Simulation summary

formula, space group, experiment, functional, result
strontium scandium actinium oxide (SrSc2Ac2O7), "I4/mmm, no. 139", -, DFT-PBE, formation energy -3.32 eV/atom
SrCaNi2O6, P3m1, -, DFT-r2SCAN, net magnetic moment 0.00 μB/atom
AgF2, Cmce, AgF2 (Pbca): density = 5.942 g/cm³ (293 K), DFT-r2SCAN, density 5.79 g/cm³; energy above competing phases -63 meV/atom; cohesive energy 2.87 eV/atom
yttrium manganese oxide (Y2MnO4), "I4/mmm, no. 139", -, r2SCAN+U, density 5.44 g/cm³; energy above competing phases 181 meV/atom
ScFeRh2, P4/mmm, -, DFT-PBE, volume 15.2 Å³/atom
niobium chloride (NbCl4), "C2/m, no. 12", "density = 3.2 g/cm³ (monoclinic, 298 K)", r2SCAN+rVV10, density 3.21 g/cm³; energy above competing phases -16 meV/atom; cohesive energy 4.02 eV/atom
gadolinium thorium nitride (GdThN2), "R-3m, no. 166", -, DFT-r2SCAN, largest atomic moment 6.96 μB; magnetisation 0.00 T; size of the spin polarisation at Fermi level 0.0 %; lead of parallel spins over the best other order -5 meV per magnetic atom
Cs2Cr3P3, Amm2, -, r2SCAN+rVV10, volume 24.9 Å³/atom
Rh-Nb-Ga compound Rh2NbGa, "Fm-3m, no. 225", -, DFT-r2SCAN, volume 14.9 Å³/atom
barium calcium phosphide (BaCaP6), "P1, no. 1", -, DFT-r2SCAN, volume 23.0 Å³/atom
LuScAs2, R-3m, -, DFT-r2SCAN, net magnetic moment 0.00 μB/atom
rubidium barium aluminum fluoride (RbBaAlF6), "P3m1, no. 156", -, DFT-HSE06, theoretical band gap 10.20 eV